Calculated properties

Compound; Case; Theory; Remark; Result
amorphous oxide of In and Zn in the atomic ratio 1:2; In atom (bonded to 5 O at 2.07 to 2.51 Å), no defects, quench #6; HSE06 on r2SCAN geometries; "such values missed their lab check, which had only other elements; a learned potential made the glass"; quadrupole coupling C_Q of ¹¹⁵In -153 MHz
amorphous oxide of In and Ga in the atomic ratio 2:1; "In atom (with a share of the trapped electrons; neighbours O at 2.15, 2.21, 2.34 and 2.45 Å; nearest metal Ga at 3.07 Å; 3.48 Å from the defect) at an O vacancy holding one H (charge -1; as H on metal; the missing O was bonded to 2 In and 1 Ga; nearest metals Ga at 1.8 Å, In at 2.0 Å, In at 2.4 Å, In at 3.4 Å and In at 3.5 Å)"; r2SCAN meta-GGA; "such values missed their lab check, which had only other elements; a learned potential made the glass; it may ionize in a larger cell; metals trap two of the electrons, and in HSE06 such forms are almost never as stable as charge +1; includes a lasting rearrangement of the glass"; "quadrupole coupling C_Q of ¹¹⁵In 251 MHz; field-gradient asymmetry η 0.54"
amorphous In-Ga-Zn oxide (In:Ga:Zn = 3:2:1); "In atom (bonded to 5 O; 3.88 Å from the defect) at an O vacancy with one H 2.8 Å away (charge -1; as H on metal; the missing O was bonded to 4 In; the metals nearest to the vacant site are In at 1.7 Å, In at 2.0 Å, In at 2.2 Å, In at 2.4 Å and Ga at 3.4 Å)"; HSE06 on r2SCAN geometries; "such values missed their lab check, which had only other elements; a learned potential made the glass; it may ionize in a larger cell; metals trap two of the electrons, and in HSE06 such forms are almost never as stable as charge +1"; quadrupole coupling C_Q of ¹¹⁵In 255 MHz
amorphous oxide of In and Ga in the atomic ratio 1:2; "In atom (bonded to 5 O; 2.50 Å from the defect) at interstitial H (charge -1; as H on metal; nearest metals Ga at 1.6 Å, In at 2.5 Å, Ga at 2.7 Å, Ga at 2.8 Å and In at 3.5 Å)"; HSE06 on r2SCAN geometries; "such values missed their lab check, which had only other elements; a learned potential made the glass; usually not the lowest form at this charge; includes a lasting rearrangement of the glass"; quadrupole coupling C_Q of ¹¹⁵In 274 MHz
amorphous oxide of In and Ga in the atomic ratio 3:1; "In atom (bonded to 5 O; 3.78 Å from the defect) at interstitial H (charge +1; as a hydroxyl; nearest metals In at 2.5 Å, In at 2.7 Å, In at 2.9 Å, In at 3.2 Å and In at 3.3 Å)"; r2SCAN meta-GGA; "such values missed their lab check, which had only other elements; a learned potential made the glass"; "quadrupole coupling C_Q of ¹¹⁵In 315 MHz; field-gradient asymmetry η 0.66"
amorphous oxide of In and Zn in the atomic ratio 5:1; "In atom (bonded to 5 O and 1 H; to 6 O without the defect; 2.09 Å from the defect) at an O vacancy holding two H (charge +2; as one H on metal and a hydroxyl; the missing O was bonded to 3 In; nearest metals In at 1.9 Å, In at 2.2 Å, In at 2.7 Å, In at 3.1 Å and In at 3.3 Å)"; LAK on r2SCAN geometries; "such values missed their lab check, which had only other elements; a learned potential made the glass; the sign means little, as η is near 1"; quadrupole coupling C_Q of ¹¹⁵In 112 MHz
In₂O₃ (amorphous); "In atom (bonded to 5 O; to 6 O without the defect; 2.13 Å from the defect) at an O vacancy (charge +2; the missing O was bonded to 3 In; nearest metals In at 2.1 Å, In at 2.2 Å, In at 2.5 Å, In at 3.4 Å and In at 3.8 Å)"; r2SCAN meta-GGA; "such values missed their lab check, which had only other elements; a learned potential made the glass"; "quadrupole coupling C_Q of ¹¹⁵In 190 MHz; field-gradient asymmetry η 0.49"
amorphous In-Ga-Zn-O (In:Ga:Zn = 3:1:1); "In atom (bonded to 5 O; 3.93 Å from the defect) at an O vacancy (charge 0; the missing O was bonded to 1 In and 2 Ga; nearest metals In at 1.4 Å, Ga at 1.8 Å, Ga at 2.3 Å, In at 3.5 Å and In at 3.5 Å)"; LAK on r2SCAN geometries; "such values missed their lab check, which had only other elements; a learned potential made the glass; it may ionize in a larger cell"; quadrupole coupling C_Q of ¹¹⁵In 64 MHz
amorphous In-Ga-Zn oxide (In:Ga:Zn = 4:1:1); "In atom (bonded to 4 O; to 6 O without the defect; 2.62 Å from the defect) at an O vacancy holding one H (charge +1; as H on metal; the missing O was bonded to 4 In; nearest metals In at 2.1 Å, In at 2.3 Å, In at 2.5 Å, In at 2.6 Å and Ga at 3.3 Å)"; LAK on r2SCAN geometries; "such values missed their lab check, which had only other elements; a learned potential made the glass"; quadrupole coupling C_Q of ¹¹⁵In -245 MHz
amorphous In-Zn oxide (In:Zn = 1:3); "In atom (bonded to 5 O; 3.45 Å from the defect) at an O vacancy with one H 2.5 Å away (charge -1; as H on metal; the missing O was bonded to 1 In and 3 Zn; the metals nearest to the vacant site are Zn at 1.5 Å, Zn at 1.7 Å, In at 2.1 Å, Zn at 2.1 Å and Zn at 3.1 Å)"; r2SCAN meta-GGA; "such values missed their lab check, which had only other elements; a learned potential made the glass; it may ionize in a larger cell; metals trap two of the electrons, and in HSE06 such forms are almost never as stable as charge +1"; "quadrupole coupling C_Q of ¹¹⁵In 196 MHz; field-gradient asymmetry η 0.58"
amorphous In-Ga-Zn-O (In:Ga:Zn = 5:1:3); "In atom (neighbours O at 2.07, 2.09, 2.09, 2.16 and 2.24 Å; nearest metal Zn at 2.98 Å; 2.87 Å from the defect) at interstitial H (charge +1; as a hydroxyl; nearest metals Ga at 2.5 Å, In at 2.6 Å, In at 2.6 Å, In at 2.9 Å and In at 3.1 Å)"; HSE06 on r2SCAN geometries; "such values missed their lab check, which had only other elements; a learned potential made the glass"; "quadrupole coupling C_Q of ¹¹⁵In 193 MHz; field-gradient asymmetry η 0.79"
amorphous In-Ga-Zn-O (In:Ga:Zn = 2:1:3); In atom (bonded to 6 O at 2.10 to 2.25 Å), no defects, quench #5; r2SCAN meta-GGA; "such values missed their lab check, which had only other elements; a learned potential made the glass"; "quadrupole coupling C_Q of ¹¹⁵In 124 MHz; field-gradient asymmetry η 0.77"
amorphous In-Zn oxide (In:Zn = 1:1); "In atom (neighbours O at 2.04, 2.08, 2.09 and 2.16 Å; nearest metal Zn at 3.06 Å; 2.76 Å from the defect) at interstitial H (charge +1; as a hydroxyl; nearest metals In at 2.6 Å, In at 2.6 Å, In at 2.8 Å, Zn at 2.9 Å and Zn at 3.1 Å)"; LAK on r2SCAN geometries; "such values missed their lab check, which had only other elements; a learned potential made the glass"; "quadrupole coupling C_Q of ¹¹⁵In -260 MHz; field-gradient asymmetry η 0.89"
amorphous In-Ga-Zn-O (In:Ga:Zn = 2:3:1); In atom (bonded to 6 O at 2.08 to 2.41 Å) (the lower in coupling of 2 such), no defects, quench #5; HSE06 on r2SCAN geometries; "such values missed their lab check, which had only other elements; a learned potential made the glass"; quadrupole coupling C_Q of ¹¹⁵In -268 MHz
amorphous In-Ga-Zn oxide (In:Ga:Zn = 10:1:1); In atom (bonded to 6 O at 2.14 to 2.33 Å), defect-free, quenched sample 5; HSE06 on r2SCAN geometries; "such values missed their lab check, which had only other elements; a learned potential made the glass"; quadrupole coupling C_Q of ¹¹⁵In -146 MHz
amorphous In-Ga-Zn-O (In:Ga:Zn = 1:1:2); In atom (bonded to 6 O at 2.05 to 2.26 Å), no defects, quench #7; r2SCAN meta-GGA; "such values missed their lab check, which had only other elements; a learned potential made the glass"; "quadrupole coupling C_Q of ¹¹⁵In 190 MHz; field-gradient asymmetry η 0.56"
amorphous oxide of In and Zn in the atomic ratio 2:1; "In atom (bonded to 5 O and 1 H; to 5 O without the defect; 2.08 Å from the defect) at interstitial H (charge -1; as H on metal; nearest metals In at 1.8 Å, In at 2.1 Å, In at 2.4 Å, Zn at 3.0 Å and Zn at 3.1 Å)"; r2SCAN meta-GGA; "such values missed their lab check, which had only other elements; a learned potential made the glass; usually not the lowest form at this charge"; "quadrupole coupling C_Q of ¹¹⁵In 371 MHz; field-gradient asymmetry η 0.53"
low-density a-InGaZnO₄ (ρ = 5.24 g/cm³); "In atom (bonded to 6 O; 3.79 Å from the defect) at interstitial H (charge +1; as a hydroxyl; nearest metals Zn at 2.5 Å, In at 2.7 Å, Zn at 3.0 Å, Zn at 3.1 Å and Ga at 3.4 Å)"; r2SCAN meta-GGA; "such values missed their lab check, which had only other elements; a learned potential made the glass; includes a lasting rearrangement of the glass"; "quadrupole coupling C_Q of ¹¹⁵In -108 MHz; field-gradient asymmetry η 0.78"
amorphous In-Ga-Zn oxide (In:Ga:Zn = 5:1:6); "In atom (with a share of the trapped electrons; neighbours O at 2.06, 2.17, 2.35 and 2.48 Å; nearest metal In at 2.73 Å; 4.89 Å from the defect) at interstitial H (charge -1; as a hydroxyl; nearest metals Zn at 2.6 Å, In at 2.7 Å, Ga at 2.8 Å, Zn at 2.8 Å and In at 2.8 Å)"; HSE06 on r2SCAN geometries; "such values missed their lab check, which had only other elements; a learned potential made the glass; it may ionize in a larger cell; metals trap two of the electrons, and in HSE06 such forms are almost never as stable as charge +1"; "quadrupole coupling C_Q of ¹¹⁵In -409 MHz; field-gradient asymmetry η 0.70"
amorphous In-Ga-Zn oxide (In:Ga:Zn = 1:2:1); In atom (bonded to 6 O at 2.08 to 2.49 Å), defect-free, quenched sample 7; r2SCAN meta-GGA; "such values missed their lab check, which had only other elements; a learned potential made the glass; the sign means little, as η is near 1"; "quadrupole coupling C_Q of ¹¹⁵In 311 MHz; field-gradient asymmetry η 0.91"
amorphous oxide of In and Ga in the atomic ratio 1:1; "In atom (bonded to 6 O; 3.16 Å from the defect) at interstitial H (charge -1; as a hydroxyl; nearest metals Ga at 2.3 Å, Ga at 2.5 Å, In at 2.5 Å, In at 3.2 Å and In at 3.2 Å)"; r2SCAN meta-GGA; "such values missed their lab check, which had only other elements; a learned potential made the glass; metals trap two of the electrons, and in HSE06 such forms are almost never as stable as charge +1; includes a lasting rearrangement of the glass"; "quadrupole coupling C_Q of ¹¹⁵In -239 MHz; field-gradient asymmetry η 0.55"
amorphous In-Ga-Zn-O (In:Ga:Zn = 3:1:2); "In atom (bonded to 5 O and 1 H; to 6 O without the defect; 2.08 Å from the defect) at an O vacancy with one H 3.3 Å away (charge -1; as H on metal; the missing O was bonded to 3 In and 1 Zn; the metals nearest to the vacant site are In at 1.7 Å, In at 2.1 Å, In at 2.5 Å, In at 2.7 Å and Zn at 3.7 Å)"; LAK on r2SCAN geometries; "such values missed their lab check, which had only other elements; a learned potential made the glass; it may ionize in a larger cell; metals trap two of the electrons, and in HSE06 such forms are almost never as stable as charge +1"; quadrupole coupling C_Q of ¹¹⁵In -174 MHz
amorphous oxide of In and Zn in the atomic ratio 1:5; "In atom (with a share of the trapped electrons; neighbours O at 2.05, 2.11 and 2.18 Å; nearest metal Zn at 2.73 Å; 1.8 Å from the defect) at an O vacancy (charge 0; the missing O was bonded to 1 In and 3 Zn; nearest metals Zn at 1.7 Å, In at 1.8 Å, Zn at 2.1 Å, Zn at 2.2 Å and Zn at 3.2 Å)"; LAK on r2SCAN geometries; "such values missed their lab check, which had only other elements; a learned potential made the glass; includes a lasting rearrangement of the glass"; "quadrupole coupling C_Q of ¹¹⁵In 273 MHz; field-gradient asymmetry η 0.50"